- 4H-silicon carbide (No. 186), La$_{Si}$ defect, polytype 4H, cubic (k) Si site, charge state -1, N$_{def}$ = 1E20 cm^-3, direction-averaged, carrier scattering of phonons omitted: PBEsol (partly with r2SCAN force constants) + T-matrix and Boltzmann transport (remark: the same calculation in r2SCAN missed its lab check on dopants that give free carriers; the defect's scattering is probably a little low; from a small supercell, whose images affect the defect strongly) phononic thermal conductivity k$_{ph}$ at 200 K 159 W/m·K, phononic thermal conductivity k$_{ph}$ at 400 K 99.5 W/m·K, phononic thermal conductivity k$_{ph}$ at 600 K 75.0 W/m·K
- aluminum nitride, Fe$_{i}$ defect, defect conc. 1E20/cm³, zero charge, 2 unpaired e⁻, directional avg.: PBEsol (partly with r2SCAN force constants) + T-matrix and Boltzmann transport (remark: the same calculation in r2SCAN missed its lab check; leaves out scattering by the defect's spin or reorientation) phononic thermal conductivity k$_{ph}$ at 200 K 172 W/m·K, phononic thermal conductivity k$_{ph}$ at 400 K 97.8 W/m·K, phononic thermal conductivity k$_{ph}$ at 600 K 70.9 W/m·K
- carbon (No. 227), Cd$_{C}$ defect, charge state +1, 3 unpaired electrons, free-carrier scattering neglected, defect concentration 1 × 10²⁰ cm⁻³: HSE06 (partly with r2SCAN force constants) + T-matrix and Boltzmann transport (remark: the same calculation in r2SCAN missed its lab check on dopants that give free carriers; leaves out scattering by the defect's spin or reorientation; from a small supercell, whose images affect the defect strongly) phononic thermal conductivity k$_{ph}$ at 200 K 703 W/m·K, phononic thermal conductivity k$_{ph}$ at 400 K 503 W/m·K, phononic thermal conductivity k$_{ph}$ at 600 K 447 W/m·K
- α-Al2O3 (R-3c), Cl on O's site, charge +1, no free-carrier scattering, 1e20 defects/cm³, averaged over directions: r2SCAN + T-matrix and Boltzmann transport (remark: this method missed its lab check on dopants that give free carriers; the defect's scattering is probably a little low) phononic thermal conductivity k$_{ph}$ at 200 K 60.5 W/m·K, phononic thermal conductivity k$_{ph}$ at 400 K 24.2 W/m·K, phononic thermal conductivity k$_{ph}$ at 600 K 16.0 W/m·K
- gallium nitride, Ru$_{Ga}$ defect, q = +1, defect density 1×10²⁰ cm⁻³, without phonon-carrier scattering, orientational average: PBEsol (partly with r2SCAN force constants) + T-matrix and Boltzmann transport (remark: the same calculation in r2SCAN missed its lab check on dopants that give free carriers; the defect's scattering is probably a little low; from a small supercell, whose images affect the defect strongly) phononic thermal conductivity k$_{ph}$ at 200 K 201 W/m·K, phononic thermal conductivity k$_{ph}$ at 400 K 101 W/m·K, phononic thermal conductivity k$_{ph}$ at 600 K 69.9 W/m·K
- gallium arsenide, Se$_{As}$ defect, defect charge +1, concentration 1e20 cm⁻³, carrier-phonon scattering not included: r2SCAN + T-matrix and Boltzmann transport (remark: this method missed its lab check on dopants that give free carriers; the defect's scattering is probably a little low) phononic thermal conductivity k$_{ph}$ at 200 K 59.3 W/m·K, phononic thermal conductivity k$_{ph}$ at 400 K 28.0 W/m·K, phononic thermal conductivity k$_{ph}$ at 600 K 17.9 W/m·K
- zinc oxide, C$_{Zn}$ defect, 1E20 defects/cm3 of charge +2, C relaxes away from the ideal site, no phonon scattering by carriers, direction-averaged: PBEsol (partly with r2SCAN force constants) + T-matrix and Boltzmann transport (remark: the same calculation in r2SCAN missed its lab check on dopants that give free carriers; the defect's scattering is probably a little low; rough, as an atom is too loosely held to be harmonic) phononic thermal conductivity k$_{ph}$ at 200 K 19.6 W/m·K, phononic thermal conductivity k$_{ph}$ at 400 K 12.6 W/m·K, phononic thermal conductivity k$_{ph}$ at 600 K 9.34 W/m·K
- β-gallium oxide, C$_{O}$ defect, 3-fold O site (2 tetrahedral Ga neighbors), q = 0, off-site C configuration, n$_{def}$ = 1e20 cm⁻³, isotropic average: r2SCAN + T-matrix and Boltzmann transport (remark: this method missed its lab check) phononic thermal conductivity k$_{ph}$ at 200 K 26.5 W/m·K, phononic thermal conductivity k$_{ph}$ at 400 K 12.3 W/m·K, phononic thermal conductivity k$_{ph}$ at 600 K 8.13 W/m·K
- bixbyite indium oxide, As$_{i}$ defect, defect charge +3, concentration 1e20 cm⁻³, carrier-phonon scattering not included: HSE06 (partly with r2SCAN force constants) + T-matrix and Boltzmann transport (remark: the same calculation in r2SCAN missed its lab check on dopants that give free carriers; the defect's scattering is probably a little low; rough, as an atom is too loosely held to be harmonic) phononic thermal conductivity k$_{ph}$ at 200 K 6.29 W/m·K, phononic thermal conductivity k$_{ph}$ at 400 K 4.55 W/m·K, phononic thermal conductivity k$_{ph}$ at 600 K 3.73 W/m·K
- diamond cubic Si (Fd-3m), I on Si's site, charge +1, no free-carrier scattering, 1e20 defects/cm³: HSE06 (partly with r2SCAN force constants) + T-matrix and Boltzmann transport (remark: the same calculation in r2SCAN missed its lab check on dopants that give free carriers; rough, as its electronic state depends on the k-points) phononic thermal conductivity k$_{ph}$ at 200 K 77.3 W/m·K, phononic thermal conductivity k$_{ph}$ at 400 K 47.7 W/m·K, phononic thermal conductivity k$_{ph}$ at 600 K 35.5 W/m·K
- c-boron nitride, S$_{N}$ defect, defect charge +1, concentration 1e20 cm⁻³, carrier-phonon scattering not included: HSE06 (partly with r2SCAN force constants) + T-matrix and Boltzmann transport (remark: the same calculation in r2SCAN missed its lab check on dopants that give free carriers; the defect's scattering is probably a little low) phononic thermal conductivity k$_{ph}$ at 200 K 1150 W/m·K, phononic thermal conductivity k$_{ph}$ at 400 K 427 W/m·K, phononic thermal conductivity k$_{ph}$ at 600 K 326 W/m·K
- cubic BAs (F-43m), F on As's site, charge -1, 1 unpaired electron, F relaxed off the site, no free-carrier scattering, 1e20 defects/cm³: HSE06 (partly with r2SCAN force constants) + T-matrix and Boltzmann transport (remark: the same calculation in r2SCAN missed its lab check on dopants that give free carriers; leaves out scattering by the defect's spin or reorientation) phononic thermal conductivity k$_{ph}$ at 200 K 150 W/m·K, phononic thermal conductivity k$_{ph}$ at 400 K 91.4 W/m·K, phononic thermal conductivity k$_{ph}$ at 600 K 73.3 W/m·K
- cubic aluminum phosphide, C$_{Al}$ defect, defect charge +1, concentration 1e20 cm⁻³, carrier-phonon scattering not included: HSE06 (partly with r2SCAN force constants) + T-matrix and Boltzmann transport (remark: the same calculation in r2SCAN missed its lab check on dopants that give free carriers; the defect's scattering is probably a little low) phononic thermal conductivity k$_{ph}$ at 200 K 97.2 W/m·K, phononic thermal conductivity k$_{ph}$ at 400 K 48.1 W/m·K, phononic thermal conductivity k$_{ph}$ at 600 K 32.9 W/m·K
- indium gallium zinc oxide (No. 160), Ti$_{In}$ defect, orientationally averaged, ordered configuration, 1×10²⁰ cm⁻³ defects in the +1 charge state, without scattering by free carriers: r2SCAN + T-matrix and Boltzmann transport (remark: this method missed its lab check on dopants that give free carriers; the defect's scattering is probably a little low; the change in the bonds probably reaches beyond the atoms calculated; the real, disordered material conducts heat much less well) phononic thermal conductivity k$_{ph}$ at 200 K 36.9 W/m·K, phononic thermal conductivity k$_{ph}$ at 400 K 15.9 W/m·K, phononic thermal conductivity k$_{ph}$ at 600 K 10.2 W/m·K
- diamond-cubic Ge (Fd-3m), Rh on Ge's site, charge -1, no free-carrier scattering, 1e20 defects/cm³: HSE06 (partly with r2SCAN force constants) + T-matrix and Boltzmann transport (remark: the same calculation in r2SCAN missed its lab check on dopants that give free carriers; rough, as its electronic state depends on the k-points; rough, as an atom is too loosely held to be harmonic; the force constants are rough) phononic thermal conductivity k$_{ph}$ at 200 K 25.2 W/m·K, phononic thermal conductivity k$_{ph}$ at 400 K 17.7 W/m·K, phononic thermal conductivity k$_{ph}$ at 600 K 13.7 W/m·K
- magnesium oxide, Sc$_{Mg}$ defect, defect charge +1, concentration 1e20 cm⁻³, carrier-phonon scattering not included: PBEsol (partly with r2SCAN force constants) + T-matrix and Boltzmann transport (remark: the same calculation in r2SCAN missed its lab check on dopants that give free carriers; the defect's scattering is probably a little low) phononic thermal conductivity k$_{ph}$ at 200 K 75.1 W/m·K, phononic thermal conductivity k$_{ph}$ at 400 K 35.7 W/m·K, phononic thermal conductivity k$_{ph}$ at 600 K 22.7 W/m·K